Calculated properties

r2SCAN+U run on monoclinic MnAlF5 (space group C2/c, No. 15) finished: F_vib(50 K) = 59 meV per atom, F_vib(100 K) = 57 meV per atom, F_vib(200 K) = 46 meV per atom, F_vib(298 K) = 27 meV per atom, F_vib(600 K) = -68 meV per atom, F_vib(1000 K) = -250 meV per atom